HSE06 predicts that the H_{i}-Si_{Zr} associate in baddeleyite (zirconia) (charge 0, spin 1/2, about C1 symmetry, nucleus: Zr with 7 O at 2.04 to 2.27 Å, 3.37 Å from the atom with the most spin) (remark: this charge is never the stable one; the isotropic part is numerically unsure by about 3 MHz; the isotropic part lacks core polarization) has a principal ⁹¹Zr hyperfine value (smallest in size) of -5.75 MHz, a principal ⁹¹Zr hyperfine value (middle in size) of -6.04 MHz and a principal ⁹¹Zr hyperfine value (largest in size) of -9.25 MHz.
HSE06 predicts that the v_{O}-F_{O} associate in zircon-type ZrSiO4 (charge 0, spin 1/2, about Cs symmetry, nucleus: Zr with 6 O at 2.11 to 2.27 Å and 1 F at 2.28 Å, 3.07 Å from the atom with the most spin) (remark: hardly checked against measurements for such a metal; this charge is never the stable one; much of the isotropic part may be the PAW potential's error; the isotropic part is numerically unsure by about 3 MHz; the orbital term is left out, and may be large; the isotropic part lacks core polarization) has a principal ⁹¹Zr hyperfine value (smallest in size) of -36.6 MHz, a principal ⁹¹Zr hyperfine value (middle in size) of -39.2 MHz and a principal ⁹¹Zr hyperfine value (largest in size) of -73.6 MHz.